Task: estimate the PBE result for CaHfO2S (P4/mmm, No. 123).
Answer: lowest optical phonon at the zone centre (negative if imaginary) -195.1 cm⁻¹

Task: estimate the MACE-MPA-0 (machine-learned potential) result for Lu2TaNbO8 (C2).
Answer: lowest optical phonon at the zone centre (negative if imaginary) 99.87 cm⁻¹

Q: What does SevenNet-0 (machine-learned potential) give for SnGe2O3 (I4/mmm, No. 139)?
A: The lowest optical phonon at the zone centre (negative if imaginary) is -294.6 cm⁻¹.

Task: estimate the PET-OMat-S (machine-learned potential) result for GaAl5P5N (Cm, No. 8).
Answer: lowest optical phonon at the zone centre (negative if imaginary) 101.5 cm⁻¹